Calculated properties

r2SCAN+rVV10 predicts that rhombohedral AgTaO3 in R-3c has a density-of-states mass of the electrons of 1.744 mₑ, an electron mass in the lightest direction of 0.46 mₑ, an electron mass in the heaviest direction of 0.51 mₑ, an electrons' distance to the next band at their edge of 2.00 eV, a density-of-states mass of the holes of 7.754 mₑ and a hole mass in the lightest direction of 2.251 mₑ.

an independent-particle absorption spectrum (r2SCAN, shifted to HSE06's gap) gives rhombohedral HfZrO2Se2 in R3 a birefringence at 589 nm of 0.002, a refractive index at 589 nm of 2.89 and a calculated height of the onset of absorption above the band gap of 0.49 eV.

DFT (r2SCAN) gives cubic Rb2NaTlF6 in Fm-3m a volume of 17 Å³/atom.

DFT (r2SCAN) predicts that tetragonal Li2Al3Si in P-4m2 has a net magnetic moment of 0.0 μB/atom.

r2SCAN, of the electrons alone, at long wavelengths predicts that orthorhombic PbLuCuSe2S in Pnma has a refractive index of 3.122 and a birefringence of 0.152.

DFT (r2SCAN) predicts that hexagonal Hf6OsBi2 in P-62m has a volume of 22 Å³/atom.

optB86b-vdW predicts that rhombohedral YInS2 in R-3m has a net magnetic moment of 0.0 μB/atom.

DFT (r2SCAN) predicts that cubic Rh3Sn in Pm-3m has a density of 11.75 g/cm³, an energy above competing phases of 44 meV/atom, a cohesive energy of 5.14 eV/atom and a states at Fermi level of 0.89 per eV per atom.